With HSE06-D3(BJ) on r2SCAN+rVV10 geometries, we obtain for PtSSe (Se/Pt/S, bottom to top) atop monolayer ZrS2, AbC CaB stacking (stacking listed bottom to top, anions in uppercase, layers strained to a common in-plane lattice constant) (remark: not checked against measurements) an electrostatic potential of the top vacuum region relative to the bottom one of -675.0 mV. Calculations on a bilayer of GaSe-type GaInS2 (S-Ga-In-S from the bottom) on SnSe2 in AbC BccB stacking (stacking listed bottom to top, anions in uppercase, layers strained to a common in-plane lattice constant) with rev-vdW-DF2 (remark: not checked against measurements) yield an electrostatic potential of the top vacuum region relative to the bottom one of -236.7 mV, an interlayer C-mode frequency (rigid-layer approximation) of 14.3 1/cm and an interlayer breathing frequency ωLB in the rigid-layer model of 27.5 1/cm. Calculations on a bilayer of GaSe-type Ga2SSe (Se-Ga-Ga-S from the bottom) on HfS2 midway between AbC AbbA and AbC BccB stacking (stacking listed bottom to top, anions in uppercase, layers strained to a common in-plane lattice constant) with rev-vdW-DF2 (remark: not checked against measurements) yield an electrostatic potential of the top vacuum region relative to the bottom one of -191.0 mV.